First-principles data

Crystal, System, Theory, Remark, Result
the reaction cyclo[CH(SiI2)CHCHCHCH]* → (Cp)* + SiI2* on Si-terminated ZrSi2(021) (axes c < a < b), -, harmonic transition-state theory on RPBE//rev-vdW-DF2, "the barrier may be far too high, as the top wasn't joined to the reactant; no saddle, as the path falls straight to the products", "log₁₀ of the forward rate constant kf (s⁻¹) at 200 °C 12.7; log₁₀ of the forward rate constant kf (s⁻¹) at 300 °C 12.9; log₁₀ of the forward rate constant kf (s⁻¹) at 400 °C 13.1; log10 of the reverse rate constant in s⁻¹ at 300 °C, per site at unit coverages 4.6"
CH3CH2CH2(a) → CH3CH2CH(a) + H(a) on the Al-terminated (10-11) face of Ni2Al3, -, harmonic transition-state theory on rev-vdW-DF2, this method missed its lab check on barriers, "log₁₀ of the forward rate constant kf (s⁻¹) at 200 °C -0.7; log₁₀ of the forward rate constant kf (s⁻¹) at 300 °C 1.7; log₁₀ of the forward rate constant kf (s⁻¹) at 400 °C 3.3; log10 of the reverse rate constant in s⁻¹ at 300 °C, per site at unit coverages 1.0"
the reaction CH2C(CH2)N* → CH2CN* + CH2* on Ni/Si-terminated NiSi(111) precovered with 2.6 Ni per nm², 1.16 nm² cell, harmonic transition-state theory on optB88-vdW//rev-vdW-DF2, "the same calculation in rev-vdW-DF2 missed its lab check on clean surfaces' barriers; the barrier may be too low, as DFT didn't follow the whole path", "log₁₀ of the forward rate constant kf (s⁻¹) at 200 °C -1.6; log₁₀ of the forward rate constant kf (s⁻¹) at 300 °C 1.1; log₁₀ of the forward rate constant kf (s⁻¹) at 400 °C 3.0; log10 of the reverse rate constant in s⁻¹ at 300 °C, per site at unit coverages 2.5"
"*Si2H6 + *Cl → *SiH3SiH2 + *HCl on tetragonal WSi2(112), Si-terminated, with 8.0 Cl/nm² preadsorbed", 1.24 nm² cell, harmonic transition-state theory on optB88-vdW//rev-vdW-DF2, "the same calculation in rev-vdW-DF2 missed its lab check on clean surfaces' barriers; the surface itself rearranges; the layer rearranges into a lower form than its reference; the layer has a lower arrangement that the search missed; the barrier may be too high, as the path starts above the reactants' lowest state; the layer rearranges into a higher form than its reference, and a lower one may exist; may include a further rebuilding of the surface", "log10 k_fwd (s⁻¹ per site, unit coverages) at 200 °C -12.0; log10 k_fwd (s⁻¹ per site, unit coverages) at 300 °C -7.9; log10 k_fwd (s⁻¹ per site, unit coverages) at 400 °C -5.0"
CH2C(CH)CH2(ads) → CH2C(C)CH2(ads) + H(ads) on Al/Cu-terminated η2-CuAl(001) in the b < c < a axis setting, -, harmonic transition-state theory on RPBE//rev-vdW-DF2, -, "log₁₀ of the forward rate constant kf (s⁻¹) at 200 °C -2.7; log₁₀ of the forward rate constant kf (s⁻¹) at 300 °C 0.1; log₁₀ of the forward rate constant kf (s⁻¹) at 400 °C 2.1; log10 of the reverse rate constant in s⁻¹ at 300 °C, per site at unit coverages 5.1"
the reaction Mo(CH2CHCH2)Cp(CO)2* → MoCp(CO)2* + CH2CHCH2* on Mo(110) precovered with 9.1 CO per nm², 1.75 nm² cell, harmonic transition-state theory on RPBE//rev-vdW-DF2, "the barrier may be far too high, as the path may not begin at the reactant's lowest pose; may be too fast, as any rise to the separated fragments isn't counted; the reactant is unbound in this method, so this means little", log₁₀ of the forward rate constant kf (s⁻¹) at 200 °C 2.6; log₁₀ of the forward rate constant kf (s⁻¹) at 300 °C 4.5; log₁₀ of the forward rate constant kf (s⁻¹) at 400 °C 5.9
IrCl(ads) → Ir(ads) + Cl(ads) on N-covered Ir(111) (3.9 N atoms/nm²), 1.03 nm² cell, harmonic transition-state theory on RPBE//rev-vdW-DF2, -, "log₁₀ of the forward rate constant kf (s⁻¹) at 200 °C -4.8; log₁₀ of the forward rate constant kf (s⁻¹) at 300 °C -1.8; log₁₀ of the forward rate constant kf (s⁻¹) at 400 °C 0.4; log10 of the reverse rate constant in s⁻¹ at 300 °C, per site at unit coverages 9.8"
Al(CH3)3* dissociation into Al(CH3)2* and CH3* on Pt(111), -, harmonic transition-state theory on r²SCAN+rVV10//rev-vdW-DF2, the same calculation in rev-vdW-DF2 missed its lab check on barriers; a bond is so stretched that an adsorbate may be little more than its pieces; a reactant or product has no intact minimum; further bonds break past the saddle, log₁₀ of the forward rate constant kf (s⁻¹) at 200 °C 11.9; log₁₀ of the forward rate constant kf (s⁻¹) at 300 °C 12.0; log₁₀ of the forward rate constant kf (s⁻¹) at 400 °C 12.1
reaction Al(C2H5)2(Cp)* → Al(C2H5)2* + (Cp)* on Al-terminated D023-ZrAl3(110), -, harmonic transition-state theory on optB88-vdW//rev-vdW-DF2, the same calculation in rev-vdW-DF2 missed its lab check on barriers; a reactant or product has no intact minimum, log₁₀ of the forward rate constant kf (s⁻¹) at 200 °C 9.1; log₁₀ of the forward rate constant kf (s⁻¹) at 300 °C 9.9; log₁₀ of the forward rate constant kf (s⁻¹) at 400 °C 10.4; log10 of the reactive uptake coefficient per gas-surface collision at T = 300 °C 0.0
reaction NiCp(NO)* → Ni(NO)* + (Cp)* on Al/Ni-terminated NiAl(110) precovered with 6.4 CH3 per nm², 0.94 nm² cell, harmonic transition-state theory on rev-vdW-DF2, "this method missed its lab check on clean surfaces' barriers; a lower path may have been missed; only an estimate, as no saddle converged; may be too fast, as any rise to the separated fragments isn't counted", "log₁₀ of the forward rate constant kf (s⁻¹) at 200 °C -10.2; log₁₀ of the forward rate constant kf (s⁻¹) at 300 °C -5.8; log₁₀ of the forward rate constant kf (s⁻¹) at 400 °C -2.6; log10(reaction probability per collision from the gas) at 300 °C, site blocking by the layer ignored -9.9"
elementary step Ta(CH3OH)(CH3O)2N(ad) → Ta(CH3O)2N(ad) + CH3OH(ad) on ε-TaN(10-11) terminated by N atoms, -, harmonic transition-state theory on RPBE//rev-vdW-DF2, "the barrier may be too low, as DFT didn't follow the whole path", "log₁₀ of the forward rate constant kf (s⁻¹) at 200 °C 12.1; log₁₀ of the forward rate constant kf (s⁻¹) at 300 °C 12.3; log₁₀ of the forward rate constant kf (s⁻¹) at 400 °C 12.4; log10 of the reverse rate constant in s⁻¹ at 300 °C, per site at unit coverages 5.6"
reaction ScCp3* → Sc(cyclo[CCHCHCHCH])Cp2* + H* on Al/Sc-terminated Al3Sc(111) precovered with 2.5 (Cp) per nm², 2.03 nm² cell, harmonic transition-state theory on optB88-vdW//rev-vdW-DF2, "the same calculation in rev-vdW-DF2 missed its lab check on clean surfaces' barriers; the surface itself rearranges; an adsorbed state may be short-lived; only an estimate, as no saddle converged; may be too fast, as any rise to the separated fragments isn't counted", log₁₀ of the forward rate constant kf (s⁻¹) at 200 °C 6.0; log₁₀ of the forward rate constant kf (s⁻¹) at 300 °C 7.3; log₁₀ of the forward rate constant kf (s⁻¹) at 400 °C 8.3
CHCHCHCHCCH(ads) → CHCCHCHCCH(ads) + H(ads) on the W(110) surface, -, harmonic transition-state theory on optB88-vdW//rev-vdW-DF2, the same calculation in rev-vdW-DF2 missed its lab check on barriers, "log₁₀ of the forward rate constant kf (s⁻¹) at 200 °C 8.7; log₁₀ of the forward rate constant kf (s⁻¹) at 300 °C 9.5; log₁₀ of the forward rate constant kf (s⁻¹) at 400 °C 10.0; log10 of the reverse rate constant in s⁻¹ at 300 °C, per site at unit coverages -1.3"
dissociation of adsorbed (CH3)3CNH2 into adsorbed CH3C(CH2)(CH3)NH2 and H on CO-precovered Rh(111) (7.9 CO per nm²), 1.01 nm² cell, harmonic transition-state theory on r²SCAN+rVV10//rev-vdW-DF2, "the same calculation in rev-vdW-DF2 missed its lab check on clean surfaces' barriers; the slab's lower magnetic state isn't used; may be too fast, as any rise to the separated fragments isn't counted", log₁₀ of the forward rate constant kf (s⁻¹) at 200 °C 6.5; log₁₀ of the forward rate constant kf (s⁻¹) at 300 °C 7.6; log₁₀ of the forward rate constant kf (s⁻¹) at 400 °C 8.3
the reaction Hf(N(CH3)2)3(NH2)(Cp)* → Hf(N(CH3)2)3(Cp)* + NH2* on Hf/N-terminated HfN(100), -, harmonic transition-state theory on r²SCAN+rVV10//rev-vdW-DF2, "the same calculation in rev-vdW-DF2 missed its lab check on barriers; only an estimate, as no saddle converged", "log₁₀ of the forward rate constant kf (s⁻¹) at 200 °C 2.9; log₁₀ of the forward rate constant kf (s⁻¹) at 300 °C 4.6; log₁₀ of the forward rate constant kf (s⁻¹) at 400 °C 5.8; log10 of the reverse rate constant in s⁻¹ at 300 °C, per site at unit coverages 10.3"
the reaction SiH4* → SiH3* + H* on Si-terminated MnP-type RhSi(011) (axes b < a < c) precovered with 12.6 Si per nm², 1.58 nm² cell, harmonic transition-state theory on optB88-vdW//rev-vdW-DF2, the same calculation in rev-vdW-DF2 missed its lab check on clean surfaces' barriers; the search may have missed a lower arrangement of the layer, "log₁₀ of the forward rate constant kf (s⁻¹) at 200 °C 7.0; log₁₀ of the forward rate constant kf (s⁻¹) at 300 °C 7.7; log₁₀ of the forward rate constant kf (s⁻¹) at 400 °C 8.2; log10 of the reverse rate constant in s⁻¹ at 300 °C, per site at unit coverages 2.4; log10 of the reactive uptake coefficient per gas-surface collision at T = 300 °C -3.5"
ring opening of adsorbed cyclo[CCHCHCHCH] to adsorbed CHCHCHCCH on the mixed Co/Si-terminated CoSi2(110) surface, -, harmonic transition-state theory on r²SCAN+rVV10//rev-vdW-DF2, the same calculation in rev-vdW-DF2 missed its lab check on barriers; the saddle is mainly another motion than the bond's breaking, log₁₀ of the forward rate constant kf (s⁻¹) at 200 °C 2.3; log₁₀ of the forward rate constant kf (s⁻¹) at 300 °C 4.2; log₁₀ of the forward rate constant kf (s⁻¹) at 400 °C 5.5; log10 of the reverse rate coefficient in s⁻¹ at 300 °C -1.4
the reaction Ru(C6H6)(chd)* → Ru(C6H6)* + chd* on Al-terminated RuAl(100) precovered with 4.3 C2H5 per nm², "1.61 nm² cell, chd: 1,3-cyclohexadiene", harmonic transition-state theory on r²SCAN+rVV10//rev-vdW-DF2, "the same calculation in rev-vdW-DF2 missed its lab check on clean surfaces' barriers; only an estimate, as no saddle converged; may be too fast, as any rise to the separated fragments isn't counted", "log₁₀ of the forward rate constant kf (s⁻¹) at 200 °C -47.2; log₁₀ of the forward rate constant kf (s⁻¹) at 300 °C -37.1; log₁₀ of the forward rate constant kf (s⁻¹) at 400 °C -30.0; log10(reaction probability per collision from the gas) at 300 °C, site blocking by the layer ignored -49.4"
reaction Ru(hfac)2(CO)2* → Ru(hfac)2(CO)* + CO* on Ru(0001) precovered with 5.0 O per nm², "1.59 nm² cell, hfac: hexafluoroacetylacetonate", harmonic transition-state theory on rev-vdW-DF2, "this method missed its lab check on clean surfaces' barriers; may be too fast, as any rise to the separated fragments isn't counted", log₁₀ of the forward rate constant kf (s⁻¹) at 200 °C 11.5; log₁₀ of the forward rate constant kf (s⁻¹) at 300 °C 11.7; log₁₀ of the forward rate constant kf (s⁻¹) at 400 °C 11.9
dissociation of Al(Me-amd)(CH3)* into Al(CH3)* and Me-amd* on Co(0001), "Me-amd: N,N'-dimethylacetamidinate", harmonic transition-state theory on r²SCAN+rVV10//rev-vdW-DF2, the same calculation in rev-vdW-DF2 missed its lab check on barriers, "log₁₀ of the forward rate constant kf (s⁻¹) at 200 °C 6.9; log₁₀ of the forward rate constant kf (s⁻¹) at 300 °C 7.8; log₁₀ of the forward rate constant kf (s⁻¹) at 400 °C 8.4; log10 of the reverse rate constant in s⁻¹ at 300 °C, per site at unit coverages 9.0"
reaction HCl* → Cl* + H* on Ni-terminated δ-Ni2Si(100) (axes b < a < c) precovered with 2.9 PF3 per nm², 1.05 nm² cell, harmonic transition-state theory on optB88-vdW//rev-vdW-DF2, the same calculation in rev-vdW-DF2 missed its lab check on clean surfaces' barriers, "log₁₀ of the forward rate constant kf (s⁻¹) at 200 °C 12.4; log₁₀ of the forward rate constant kf (s⁻¹) at 300 °C 12.5; log₁₀ of the forward rate constant kf (s⁻¹) at 400 °C 12.6; log10 of the reverse rate constant in s⁻¹ at 300 °C, per site at unit coverages 4.2"
reaction HfCpCl3* + SiI3* → HfCpCl2* + SiClI3* on Si-terminated HfSi(210) (axes b < c < a), -, harmonic transition-state theory on RPBE//rev-vdW-DF2, "an adsorbate has partly split; the barrier may be too low, as DFT didn't follow the whole path", "log10 k_fwd (s⁻¹ per site, unit coverages) at 200 °C -1.3; log10 k_fwd (s⁻¹ per site, unit coverages) at 300 °C 1.3; log10 k_fwd (s⁻¹ per site, unit coverages) at 400 °C 3.1"
H loss from SiHCl3* to give SiCl3* and H* on the Si-terminated (110) facet of Mo3Si already carrying 8.9 Si adatoms per nm², 1.35 nm² cell, harmonic transition-state theory on rev-vdW-DF2, "this method missed its lab check on clean surfaces' barriers; may be too fast, as any rise to the separated fragments isn't counted", log₁₀ of the forward rate constant kf (s⁻¹) at 200 °C 7.9; log₁₀ of the forward rate constant kf (s⁻¹) at 300 °C 8.6; log₁₀ of the forward rate constant kf (s⁻¹) at 400 °C 9.1; log10 of the reactive uptake coefficient per gas-surface collision at T = 300 °C -3.5
Ti(C6H6)2* → Ti(C6H6)* + C6H6* on N/Ti-terminated TiN(100), -, harmonic transition-state theory on optB88-vdW//rev-vdW-DF2, "the same calculation in rev-vdW-DF2 missed its lab check on barriers; the path may rise further; only an estimate, as no saddle converged", "log₁₀ of the forward rate constant kf (s⁻¹) at 200 °C -6.1; log₁₀ of the forward rate constant kf (s⁻¹) at 300 °C -2.6; log₁₀ of the forward rate constant kf (s⁻¹) at 400 °C -0.1; log10 of the reverse rate constant in s⁻¹ at 300 °C, per site at unit coverages -2.8; log10 of the reactive uptake coefficient per gas-surface collision at T = 300 °C -10.3"
elementary step SiH2I* → SiH2* + I* at the Si/Ti-terminated (0001) surface of Ti5Si3, -, harmonic transition-state theory on rev-vdW-DF2, "this method missed its lab check on barriers; the program warned about an electronic state; a lower path, on which other bonds change too, may exist; a much lower path may exist; no saddle was found on the path", "log₁₀ of the forward rate constant kf (s⁻¹) at 200 °C 2.3; log₁₀ of the forward rate constant kf (s⁻¹) at 300 °C 4.3; log₁₀ of the forward rate constant kf (s⁻¹) at 400 °C 5.8; log10 of the reverse rate constant in s⁻¹ at 300 °C, per site at unit coverages -4.7"
reaction Ta(cyclo[CCHCHCHCH])(Cp)* → Ta(Cp)* + cyclo[CCHCHCHCH]* on Si-terminated TaSi2(10-12), -, harmonic transition-state theory on rev-vdW-DF2, "this method missed its lab check on barriers; an adsorbate's ring lies on the surface, and has nearly left its metal", log₁₀ of the forward rate constant kf (s⁻¹) at 200 °C 4.3; log₁₀ of the forward rate constant kf (s⁻¹) at 300 °C 5.8; log₁₀ of the forward rate constant kf (s⁻¹) at 400 °C 7.0
Si3H8_ads + I_ads → SiH3SiH2SiH2_ads + HI_ads on the Si termination of hexagonal MoSi2(10-11), -, harmonic transition-state theory on RPBE//rev-vdW-DF2, "the surface itself rearranges; the barrier may be too low, as DFT didn't follow the whole path", "log10 k_fwd (s⁻¹ per site, unit coverages) at 200 °C -4.3; log10 k_fwd (s⁻¹ per site, unit coverages) at 300 °C -1.6; log10 k_fwd (s⁻¹ per site, unit coverages) at 400 °C 0.3"
reaction SiH2Cl2* → SiHCl2* + H* on Si-terminated IrSi(011) (axes b < a < c) precovered with 2.5 CH2CHCH2 per nm², 1.57 nm² cell, harmonic transition-state theory on RPBE//rev-vdW-DF2, "the reactant is unbound in this method, so this means little", log₁₀ of the forward rate constant kf (s⁻¹) at 200 °C -2.3; log₁₀ of the forward rate constant kf (s⁻¹) at 300 °C 0.2; log₁₀ of the forward rate constant kf (s⁻¹) at 400 °C 1.9
reaction Al(C2H5)(Cp)* → Al(C2H5)* + (Cp)* on Al/Cu-terminated θ-CuAl2(101), -, harmonic transition-state theory on optB88-vdW//rev-vdW-DF2, the same calculation in rev-vdW-DF2 missed its lab check on barriers, "log₁₀ of the forward rate constant kf (s⁻¹) at 200 °C 10.4; log₁₀ of the forward rate constant kf (s⁻¹) at 300 °C 10.9; log₁₀ of the forward rate constant kf (s⁻¹) at 400 °C 11.1; log10 of the reverse rate constant in s⁻¹ at 300 °C, per site at unit coverages 10.5"
reaction Ir(CH3C(O)CHC(CH2)O)(acac)* → Ir(acac)* + CH3C(O)CHC(CH2)O* on Al/Ir-terminated IrAl(110), acac: acetylacetonate, harmonic transition-state theory on r²SCAN+rVV10//rev-vdW-DF2, the same calculation in rev-vdW-DF2 missed its lab check on barriers, "log₁₀ of the forward rate constant kf (s⁻¹) at 200 °C 5.6; log₁₀ of the forward rate constant kf (s⁻¹) at 300 °C 7.1; log₁₀ of the forward rate constant kf (s⁻¹) at 400 °C 8.1; log10 of the reverse rate constant in s⁻¹ at 300 °C, per site at unit coverages 5.3"
"Si3H8* → SiH3SiHSiH3* + H* on Ni-precovered, Si-terminated NiSi2(111) (15.6 Ni/nm²)", 1.15 nm² cell, harmonic transition-state theory on r²SCAN+rVV10//rev-vdW-DF2, "the same calculation in rev-vdW-DF2 missed its lab check on clean surfaces' barriers; an adsorbate has partly split; it may split as it lands; the barrier may be far too high, as the path may not begin at the reactant's lowest pose", log₁₀ of the forward rate constant kf (s⁻¹) at 200 °C 7.3; log₁₀ of the forward rate constant kf (s⁻¹) at 300 °C 8.4; log₁₀ of the forward rate constant kf (s⁻¹) at 400 °C 9.2